{"compound": "Ti2NbPt", "space_group": "Fm-3m", "method": "r2SCAN+SOC", "energy of formation [eV/atom]": -0.58}
{"compound": "ZrRh2", "space_group": "P63/mmc", "method": "r2SCAN+rVV10", "energy of formation [eV/atom]": -0.79}
{"compound": "ZrPdPt7", "space_group": "Fmm2, no. 42", "method": "DFT-PBEsol", "energy of formation [eV/atom]": -0.51}
{"compound": "LiCa4Al3N6", "space_group": "Im-3m, no. 229", "method": "DFT-r2SCAN", "energy of formation [eV/atom]": -0.57}
{"compound": "Ag4Al", "space_group": "Immm", "method": "SevenNet-l3i5 (machine-learned potential)", "energy of formation [eV/atom]": -0.04}
{"compound": "La3ScO", "space_group": "Pm-3m, no. 221", "method": "SevenNet-l3i5 (machine-learned potential)", "energy of formation [eV/atom]": -1.15}
{"compound": "La4TeSe3Cl4", "space_group": "Fmm2, no. 42", "method": "r2SCAN+D3(BJ)", "energy of formation [eV/atom]": -2.42}
{"compound": "TaMo2VSi4", "space_group": "Pmm2, no. 25", "method": "DFT-HSE06", "remark": "doubtful: it includes the strain energy of another functional's geometry", "energy of formation [eV/atom]": -0.27}
{"compound": "AgInGa4Te2S2Se4", "space_group": "P2, no. 3", "method": "DFT (LDA)", "energy of formation [eV/atom]": -0.47}
{"compound": "Ti2GaN", "space_group": "R3m, no. 160", "method": "RPA@r2SCAN", "energy of formation [eV/atom]": -1.19}
{"compound": "InAlB2P4", "space_group": "Pmm2, no. 25", "method": "DFT-r2SCAN", "energy of formation [eV/atom]": -0.17}
{"compound": "VW2C2N", "space_group": "Amm2, no. 38", "method": "LAK", "remark": "doubtful: it includes the strain energy of another functional's geometry", "energy of formation [eV/atom]": -0.39}